DFT results

r²SCAN on r²SCAN+rVV10 geometries predicts that a C atom (in CHCuO2; bonded to H, 2 O and Cu) of the adsorbed product of the step O-Cu(hfac)* + HCOOH → O-Cu(O2CH)* + Hhfac (earlier: Cu(hfac)2 binds at O-H and loses hfac as Hhfac) on α-cristobalite SiO$_{2}$(101) with 4.9 Q³ silanols/nm² (0.61 nm⁻² coverage) (remark: the product may have lower forms; less sure, as electrons probably drifted into a level that the hole pulls down) has a final-state Bader charge of C, including the core-hole charge of 0.48 e and a gain in QTAIM electron population of the adsorbate due to the core hole (exaggerates the charge transfer) of 0.27. transition-state theory on ωB97M-V//r²SCAN+rVV10 gives the reaction O-SnBr3* + H2O → O-SnBr2(OH)* + HBr (co-reactant's ligand exchange; following O-H* + SnBr4 → O-SnBr3* + HBr; the grafted Sn is bonded to three O of the surface) on amorphous InGaZnO4 with 6.9 OH per nm² (1.16 nm² cell) (remark: r2SCAN+rVV10 missed its lab check on barriers; a lower path may exist; one patch of a glass that a learned potential made; other bonds change too; the barrier may be largely the molecule's release from another site; the products lie above the transition state; the saddle may be that of another motion) a log10 of the gas-surface reaction rate in s⁻¹ per free site at a reactant gas pressure of 1 Torr and 300 °C of -1.2, a log10 of the gas-surface reaction rate in s⁻¹ per free site at a reactant gas pressure of 1 Torr and 400 °C of -0.6, a log10 k$_{ads}$→TS (k in s⁻¹) at 100 °C of -6.3, a log10 k$_{ads}$→TS (k in s⁻¹) at 200 °C of -2.1, a log10 k$_{ads}$→TS (k in s⁻¹) at 300 °C of 0.6 and a log10 k$_{ads}$→TS (k in s⁻¹) at 400 °C of 2.6. DFT-r2SCAN gives an O atom (bonded to 3 In; 3.58 Å from the defect) at an O vacancy (charge +2; the missing O was bonded to 3 In and 1 Zn; nearest metals Zn at 2.1 Å, In at 2.3 Å, In at 2.4 Å, In at 2.6 Å and Ga at 3.8 Å) in amorphous multicomponent oxide with In, Ga and Zn cations in a mole ratio of 3:1:1 (remark: not checked against measurements; a learned potential made the glass; without the cell's charged background, about 0.2 eV higher per unit of positive charge; with the core hole its sign may differ) an O 1s binding energy shift in the initial-state approximation, relative to the O mean in the pristine film of -0.41 eV and a ΔE$_{B}$(O 1s, initial state) with respect to the same site in the defect-free cell of 0.09 eV. r²SCAN-D4/SMD//B3LYP-D4 gives the cleavage of the Ge–Ge bond in the Ge cluster model Ge(GeH$_{3}$)(OH)$_{2}$-GeH$_{3}$ by aqueous OH⁻ (2 extra explicit H2O, [etchant] = 1 M, associative pathway) (remark: this method missed its lab check) a G(product complex) − G(separated reactants) at 25 °C of -13.4 kJ/mol. DFT-r2SCAN gives a Zn atom (bonded to 4 O; 3.59 Å from the defect) at an O vacancy (charge +2; the missing O was bonded to 1 In, 1 Ga and 1 Zn; nearest metals Ga at 2.2 Å, In at 2.5 Å, Zn at 2.6 Å, In at 3.1 Å and Ga at 3.5 Å) in amorphous multicomponent oxide with In, Ga and Zn cations in a mole ratio of 3:2:1 (remark: such values missed their lab check; a learned potential made the glass) a ⁶⁷Zn C_Q of 15.9 MHz and an EFG asymmetry parameter η of 0.25. r²SCAN+rVV10 predicts that the ligand transfer O* + COF2 → O-COF* + F*, which hands F to a top Ga atom (originally bonded to 3 O) on β-Ga$_{2}$O$_{3}$ (010), clean surface (surface unit cell of 1.37 nm²) (remark: the surface is metastable, as it has a lower form) has a ZPE contribution to the adsorption energy of the unreacted adsorbed state of 0.04 eV and a zero-point contribution to the reaction energy, referenced to the separated reactants and taken to the product of 0.05 eV. r²SCAN with HSE06 band edges gives a Re$_{\mathrm{Al}}$ center in B3 aluminium arsenide a 0–0 transition energy for electron capture starting from charge state +1 of 1.25 eV, a Franck–Condon shift for electron capture at charge +1 of 0.14 eV, an avg. phonon energy (e⁻ capture at q = +1) of 39 meV, a lower bound on the Huang–Rhys factor S for electron capture in charge state +1 of 3.5, a classical electron capture barrier ΔE$_{b}$ (initial charge +1) of 2.26 eV and an emission FWHM at 300 K for electron capture in charge state +1 of 0.21 eV. ωB97X-D3(BJ) gives the gas-phase proton-transfer reaction TaH$_{2}$I$_{3}$ + H$_{2}$ → TaH$_{3}$I$_{2}$ + HI a r_Ta–H (new bond in product 1) of 1.72 Å, a Mayer's bond order for the new tantalum-hydrogen bond in the first-listed product of 0.95, a Hirshfeld partial charge on the Ta atom of the first product of 0.38 e, a length of the newly formed H–I bond in the second product of 1.61 Å and a H–I Mayer bond order in the second product (new bond) of 0.99. r²SCAN on HSE06 geometries gives the (Si$_{\mathrm{C}}$ + S$_{\mathrm{C}}$) complex in cubic diamond (carbon) (charge -1, spin 1/2, about Cs symmetry, nucleus: C with 4 C at 1.51 to 1.55 Å, 5.3 Å from the atom with the most spin, mean of 2 alike) a ∫(ρ↑ − ρ↓) dV over the atom's Voronoi cell of 0.012 electrons. harmonic transition-state theory on optB88-vdW//rev-vdW-DF2 predicts that the reaction Hf(MeCp)2(NH2)* → Hf(MeCp)(NH2)* + (MeCp)* on Hf/N-terminated HfN(100) (remark: the same calculation in rev-vdW-DF2 missed its lab check on barriers; only an estimate, as no saddle converged) has a 200 °C forward rate constant, log10(k/s⁻¹) of 12.5, a 300 °C forward rate constant, log10(k/s⁻¹) of 12.7, a 400 °C forward rate constant, log10(k/s⁻¹) of 12.9 and a log10(k$_{rev}$/s⁻¹) at 300 °C, per site at unit coverages of 5.1. PBEsol ΔSCF on HSE06 geometries predicts that an O atom (bonded to 2 Si at 1.62 to 1.69 Å with an angle of 158°; 2.4 Å from the defect's centre; 2.2 Å into the amorphous SiO2 from the SiO2/Hf0.5Zr0.5O2 interface nearest the channel's lower face) at an O vacancy (charge 0; 0.1 Å into the amorphous Hf0.5Zr0.5O2 from the SiO2/Hf0.5Zr0.5O2 interface nearest the channel's lower face) in a stack of Hf0.5Zr0.5O2/SiO2 on Si(001) (remark: atoms' shifts narrowly missed their lab check; one small model of the interface) has an O 1s core-level shift relative to the mean binding energy inside the defect-free amorphous SiO$_{2}$ on the channel's upper face of -0.66 eV, an initial-state component of the O 1s BE shift with respect to the mean line in the undefected amorphous SiO$_{2}$ on the channel's upper face of -0.23 eV and a final-state (core-hole screening) term of the O 1s binding-energy shift relative to the average line in the amorphous SiO$_{2}$ on the channel's top face without the defect of -0.43 eV. RPBE//rev-vdW-DF2 predicts that adsorbed CH$_{3}$NCH → adsorbed CH$_{2}$NCH + adsorbed H on η2-CuAl(001) with Al/Cu termination, lattice axes labelled so that b < c < a (remark: the barrier may be too low, as DFT didn't follow the whole path) has a forward barrier E$_{a}$,fwd, referenced to the adsorbed reactant of 1.32 eV. DFT-HSE06 predicts that a Ga dangling bond (backed by three N) with added O near the interface of Si3N4 on the polar faces of GaN (0.6 Å into the GaN from interface 1, the Ga face, (0001), of GaN against Si3N4) (remark: one site in one model; the site was built around H, so may be tight; a lower structure may be missing; the passivant also bonds to other atoms; the defect moves or rebonds away from this site; not checked against measurements) has a ΔE$_{rxn}$ for passivation at E$_{F}$ = (E$_{C}$ + E$_{V}$)/2 of GaN (molecular O$_{2}$ reservoir, negative = exothermic) of -2.86 eV and a passivation reaction energy (negative if exothermic) from H2O, releasing H2 (Fermi level at mid-gap of GaN) of -0.24 eV. PBEsol ΔSCF on HSE06 geometries gives an O atom (bonded to 2 Si at 1.62 Å with an angle of 138°; 2.2 Å from the defect's centre; 1.8 Å into the amorphous SiO2 from the interface) at a Si dangling bond (backed by two O and one Si) with added Cl (charge 0; 1.8 Å into the amorphous SiO2 from the interface) in a stack of Si$_{0.75}$Ge$_{0.25}$(110)/SiO$_{2}$ heterostructure with the Si$_{0.75}$Ge$_{0.25}$ epitaxially strained to Si (remark: atoms' shifts narrowly missed their lab check; one small model of the interface) an O 1s BE shift vs. the same atom without the defect of 0.17 eV, an initial-state component of the O 1s CLS vs. the same atom in the defect-free cell of 0.17 eV and a final-state term of ΔE$_{B}$(O 1s) relative to the same atom in the defect-free model of 0.00 eV. DFT-r2SCAN gives an O atom (bonded to 3 In; 3.04 Å from the defect) at an O vacancy with one H 3.8 Å away (charge -1; as H on metal; the missing O was bonded to 3 In; the metals nearest to the vacant site are In at 1.8 Å, In at 1.9 Å, In at 2.2 Å, In at 3.5 Å and In at 3.5 Å) in In$_{2}$O$_{3}$ in the amorphous phase (remark: not checked against measurements; a learned potential made the glass; it may ionize in a larger cell; metals trap two of the electrons, and in HSE06 such forms are almost never as stable as charge +1; without the cell's charged background, about 0.2 eV higher per unit of positive charge; with the core hole its sign may differ) an O 1s binding energy shift in the initial-state approximation, relative to the O mean in the pristine film of 0.16 eV and a ΔE$_{B}$(O 1s, initial state) with respect to the same site in the defect-free cell of 0.30 eV. HISS predicts that the (Pt$_{\mathrm{Si}}$ + Bi$_{\mathrm{Si}}$) complex in diamond cubic elemental silicon (Fd$\bar{3}$m) (net spin moment: 0 μB for charge +1, 1 μB for charge 0) (remark: the spin is unsure; such barriers missed their lab check, and real ones can be far lower) has a Marcus-theory energy barrier to electron capture, initial charge +1 of 0.28 eV and a Marcus activation energy for hole capture by the defect in charge state 0 of 0.19 eV. ωB97M-V/SMD//B3LYP-D4 with 12 explicit outer waters predicts that the aqueous ligand substitution [Ge(C$_{2}$H$_{4}$NO$_{2}$)(OH)$_{4}$]⁻ + C$_{2}$H$_{5}$NO$_{2}$ → [Ge(C$_{2}$H$_{4}$NO$_{2}$)$_{2}$(OH)$_{3}$]⁻ + H$_{2}$O (ligand, in any protonation state: glycinate) (remark: not checked against measurements, and ωB97M-V/SMD's mean absolute error on binding constants is 2.5 log units) has a base-10 logarithm of the equilibrium constant at 25 °C of -3.2 and a standard-state reaction Gibbs free energy (25 °C) of 18.1 kJ/mol. HISS predicts that an O vacancy near the interface of amorphous Al2O3 on β-Ga2O3(-201) (3.4 Å into the amorphous Al2O3 from interface 1, at a site bonded to 3 Al) (remark: one site in one model; a lower structure may be missing; the same calculation in HSE06 missed its lab check) has a U_eff = E(q+1) + E(q−1) − 2E(q) at q = +1 of -0.88 eV. RPBE on r²SCAN geometries predicts that Re on Ta's site in amorphous Ta50Si20N30 (mean over sites) (remark: not checked against measurements; a learned potential made the glass; sites were chosen for an easy hop of the host's atom) has an E$_{m}$ (hop into adjacent Ta vacancy) of 1.79 eV. LAK with a full core hole on r²SCAN geometries predicts that an O atom (neighbours Zn at 1.97 Å (which has 4 O), In at 2.20 Å (3 O), In at 2.23 Å (6 O), In at 2.41 Å (6 O); 2.62 Å from the defect) at an O vacancy (charge 0; the missing O was bonded to 1 In and 2 Zn; nearest metals In at 1.3 Å, Zn at 1.7 Å, Zn at 2.7 Å, Zn at 2.8 Å and Zn at 3.2 Å) in amorphous multicomponent oxide with In, Ga and Zn cations in a mole ratio of 5:1:6 (1 eV broadening, energies calibrated against the measured ZnO peak) (remark: not checked against measurements; a learned potential made the glass; includes a lasting rearrangement of the glass) has a maximum cross-section σ$_{max}$ of the 1st of 2 O K-edge absorption peaks of 1.28 Mb and a peak absorption cross section at the oxygen K edge (2nd peak out of 2) of 0.73 Mb. DFT-r2SCAN gives an O atom (bonded to 2 Ga and 1 Zn; 3.89 Å from the defect) at interstitial H (charge -1; as a hydroxyl; nearest metals Zn at 2.5 Å, Ga at 2.5 Å, Ga at 2.6 Å, Ga at 2.6 Å and Ga at 2.8 Å) in amorphous oxide of Ga and Zn in the atomic ratio 5:1 (remark: such values missed their lab check; a learned potential made the glass; metals trap two of the electrons) an electric quadrupole coupling constant C_Q of the O-17 nucleus of 5.43 MHz and an EFG asymmetry parameter η of 0.38. DFT-PBEsol gives Al$_{\mathrm{i}}$ diffusion in CaF$_{2}$ (calcium difluoride) (Fm$\bar{3}$m) (path: the lowest for long-range travel, charge +1) (remark: not checked against measurements) an E$_{m}$ of 1.16 eV. PBEsol on HSE06 geometries gives the (La$_{\mathrm{Zr}}$ + Hf$_{\mathrm{Zr}}$) complex in monoclinic zirconium oxide (charge 0, spin 1/2, about C1 symmetry, nucleus: Zr with 7 O at 2.04 to 2.25 Å, 3.19 Å from the atom with the most spin) (remark: a lower, rearranged state exists; the isotropic part is numerically unsure by about 3 MHz; the isotropic part lacks core polarization) a ⁹¹Zr Fermi contact term A$_{iso}$ of 4.25 MHz. r²SCAN on r²SCAN+rVV10 geometries predicts that a surface N atom (bonded to 5 Ta, and to Mo of the adsorbate; 0.6 Å below the adsorbate-free surface's top heavy atom) beside intact adsorbed MoCl5 on bare cubic TaN(100), distorted (coverage 0.65 per nm²) (remark: the thin slab distorts; the surface is metastable, as it has a lower form; may be in another magnetic state) has an initial-state Bader charge of N (no core hole) of -1.75 e and a final-state Bader charge of N, including the core-hole charge of -1.45 e. r²SCAN+rVV10 predicts that (2,4-dimethylpentadienyl)(ethylcyclopentadienyl)ruthenium adsorbed on bare Mo(110) (molecular adsorption, coverage 0.89 nm⁻²) (remark: this method missed its lab check; partly dissociated, with a bond stretched by over 18%) has an adsorption energy, negative when adsorption is favourable of -4.15 eV. r²SCAN+rVV10 on rescaled rev-vdW-DF2 geometries predicts that the Cu_Ni defect 1.4 Å beneath the Al-terminated (100) surface of NiAl (remark: the same calculation in rev-vdW-DF2 missed its lab check on pure metals; the clean slab may be magnetic) has a Cu_Ni defect formation energy (μ_Cu from solid Cu, μ_Ni from ferromagnetic bulk Ni) of 0.89 eV. HSE06 on r²SCAN+rVV10 geometries predicts that a bilayer of GaSe-type Ga2SeTe (Te-Ga-Ga-Se from the bottom) on GaSe-type Ga2SeTe (Se-Ga-Ga-Te from the bottom) in AbbA CbbC stacking (sites lettered from the bottom, anions in capitals) (remark: not checked against measurements) has a theoretical band-gap energy of 1.9 eV. transition-state theory on r²SCAN+rVV10 gives the Fe monomer at an A step (square microfacet) on Re(0001) (remark: this method missed its lab check on barriers; the prefactor is assumed, and may be tenfold off) a single-path rate of adatom descent at the step via atomic exchange at 25 °C of 21 s⁻¹, a single-path rate of adatom descent at the step via atomic exchange at 100 °C of 3600 s⁻¹, a single-path rate of adatom descent at the step via atomic exchange at 250 °C of 1.3e+06 s⁻¹ and a single-path rate of adatom descent at the step via atomic exchange at 400 °C of 3.3e+07 s⁻¹. PBE0-D3(BJ)/SMD//B3LYP-D4 with no outer waters predicts that the aqueous equilibrium [Ce(H2O)9]⁴⁺ + C5H7O2⁻ ⇌ [Ce(C5H7O2)(H2O)6]³⁺ + 3 H2O (ligand, in any protonation state: acetylacetonate) (remark: the same calculation in ωB97M-V/SMD missed its lab check; the method's mean absolute error on like measurements is 10.0 log units) has a log₁₀ K$_{bind}$ (25 °C) of 30.0. r²SCAN+rVV10 predicts that a single Ru adatom on bare Ge(100), with buckled dimers (p(2×2)) (including any reaction with the surface) (remark: this method missed its lab check; an atom lies within the surface; it reacts with the surface, and a lower structure may well be missing) has an adsorption energy relative to the isolated gas-phase atom (positive = exothermic) of 6.34 eV. RPBE ΔSCF on r²SCAN+rVV10 geometries gives a surface Ta atom (bonded to 10 Ta, and to W and Cl of the adsorbate; 0.1 Å below the adsorbate-free surface's top heavy atom) beside the adsorbed product of the step WCl4* → WCl3* + Cl* (earlier: WCl5 dissociates at its bond to Cl) on Ta(110) (clean surface) (0.81 nm⁻² coverage) (remark: its lab check passed, but had no case like this; the product may have lower forms) a Ta 4f7/2 binding energy (referenced to the Fermi level, calibrated to one measured line) of 21.72 eV and a Ta 4f7/2 core-level shift with respect to the substrate line of 0.16 eV. HSE06 on r²SCAN+rVV10 geometries gives vacancy-compensated La-doped ZrO$_{2}$ in the antipolar Pbca structure, 6.25% La on cation sites, 1.56% V_O on O sites (-1% biaxial strain relative to the polar phase's (001) plane, lowest-energy orientation for this phase, one Zr$_{30}$La$_{2}$O$_{63}$ SQS cell) (remark: not checked against measurements) a highest occupied level relative to that of the polar Pca2_1 film, aligned at the anions of -0.05 eV and a conduction band edge relative to that of the polar Pca21 film, with levels aligned at the anions of 0.02 eV.